DFT results

MgCu6O8 (space group Fm-3m), neutral O interstitial, 30-atom cell, from the pure elements
functional: DFT (r2SCAN)
E_f: 0.89 eV

Hf2Pt3Ni3 (space group P63/mmc), neutral Pt-on-Hf antisite (site 2 of 2), 48-atom cell, from the pure elements
functional: SevenNet-0 (machine-learned potential)
E_f: 2.56 eV

Sc4PtIn3 (space group P4/mmm), neutral Sc vacancy (12-fold site), 32-atom cell, from the pure elements
functional: hybrid DFT (HSE06)
remark: doubtful: it includes the strain energy of another functional's geometry
E_f: 1.30 eV

trigonal TlCdCsCl6 (space group P312), neutral interstitial Kr atom, 27-atom cell, from the pure elements
functional: r2SCAN+rVV10
E_f: 0.28 eV

hexagonal ordered Ga0.75Al0.25Se (space group P63mc), neutral vacant Se site (site 3 of 4), 48-atom cell, from the pure elements
functional: PET-OMAD-S+D3(BJ) (machine-learned potential)
E_f: 2.69 eV

tetragonal Sn2La9Mg (space group P4/mmm), neutral La interstitial, 24-atom cell, from the pure elements
functional: r2SCAN-L
remark: doubtful: it includes the strain energy of another functional's geometry
E_f: 1.82 eV

monoclinic Ga3In3P2Sb4 (space group Cm), neutral vacant P site (site 1 of 2), 36-atom cell, from the pure elements
functional: DFT (PBEsol)
E_f: 1.15 eV

tetragonal Si5C (space group P-4m2), neutral vacant Si site (site 2 of 6), 48-atom cell, C-rich
functional: PET-OMat-S (machine-learned potential)
E_f: 2.39 eV

cubic Cr4MoHf (space group F-43m), neutral vacant Hf site, 24-atom cell, from the pure elements
functional: BEEF-vdW
E_f: 4.07 eV

tetragonal ordered Sc0.2Al0.8N (space group I-4m2), neutral Al interstitial, 50-atom cell, from the pure elements
functional: optPBE-vdW
remark: doubtful: it includes the strain energy of another functional's geometry
E_f: 5.68 eV

orthorhombic Pt3PdGe2 (space group Pmc21), neutral antisite Pd on the Ge sublattice (next to 4 Pd and 5 Pt), 24-atom cell, from the pure elements
functional: PET-MAD-S 1.6 (machine-learned potential)
remark: doubtful: it relaxed to a cell whose proportions differ from the given one's by over 8%
E_f: 1.65 eV

hexagonal NiPt3 (space group P-6m2), neutral vacant Pt site (next to 3 Ni and 9 Pt), 36-atom cell, Pt-rich
functional: MACE-MPA-0 (machine-learned potential)
E_f: 1.14 eV

monoclinic Sn2Au3Ca2 (space group C2/m), neutral vacant Sn site (13-fold site), 42-atom cell, from the pure elements
functional: PET-OMAD-S (machine-learned potential)
E_f: 1.54 eV

Ti5Au2Al (space group I4/mmm), neutral Au vacancy, 32-atom cell, from the pure elements
functional: DFT (PBEsol)
E_f: 2.19 eV

monoclinic Mo3TaSi2Ge6 (space group Pm), neutral vacant Mo site (next to 7 Ge and 2 Si), 24-atom cell, from the pure elements
functional: r2SCAN+SOC
remark: doubtful: it includes the strain energy of another functional's geometry
E_f: 3.08 eV

hexagonal ordered Sr0.5Ca0.5Pd2In (space group P-6m2), neutral vacant Pd site (11-fold site), 32-atom cell, from the pure elements
functional: SevenNet-l3i5 (machine-learned potential)
E_f: 0.99 eV